Simulation summary

Crystal  Space group  Case  Method  Remark  Result
cubic Cu2O (cuprous oxide)  Pn-3m  Pd incorporated on the Cu sublattice  DD-RSH-CAM  this charge state isn't settled  Pd–O nearest-neighbour bond length for charge 0 2.02 angstrom; off-center displacement of Pd (charge state 0) 0.00 angstrom; Pd–O nearest-neighbour bond length for charge -1 2.04 angstrom; off-center displacement of Pd (charge state -1) 0.01 angstrom
ZrO2  Pca21  Pd on Zr's site  DD-RSH-CAM  -  Pd–O nearest-neighbour bond length for charge +2 1.91 angstrom; off-center displacement of Pd (charge state +2) 0.54 angstrom; Pd–O nearest-neighbour bond length for charge +1 1.93 angstrom; off-center displacement of Pd (charge state +1) 0.41 angstrom; Pd–O nearest-neighbour bond length for charge 0 1.95 angstrom; off-center displacement of Pd (charge state 0) 0.35 angstrom
α-gallium oxide  -  Pd incorporated on the Ga sublattice  HSE06  this charge state isn't settled  Pd–O nearest-neighbour bond length for charge +2 1.92 angstrom; off-center displacement of Pd (charge state +2) 0.18 angstrom; Pd–O nearest-neighbour bond length for charge +1 1.97 angstrom; off-center displacement of Pd (charge state +1) 0.16 angstrom; Pd–O nearest-neighbour bond length for charge 0 1.99 angstrom; off-center displacement of Pd (charge state 0) 0.09 angstrom
α-Al2O3  R-3c  interstitial Pd  DD-RSH-CAM  the guest may have taken a host atom's site  Pd–O nearest-neighbour bond length for charge +4 1.92 angstrom; Pd–O nearest-neighbour bond length for charge +3 1.95 angstrom
Si2ON2  Cmc21  Pd on Si's site  DD-RSH-CAM  -  Pd–O nearest-neighbour bond length for charge +2 1.86 angstrom; off-center displacement of Pd (charge state +2) 0.48 angstrom; Pd–O nearest-neighbour bond length for charge +1 1.87 angstrom; off-center displacement of Pd (charge state +1) 0.34 angstrom; Pd–O nearest-neighbour bond length for charge 0 1.91 angstrom; off-center displacement of Pd (charge state 0) 0.34 angstrom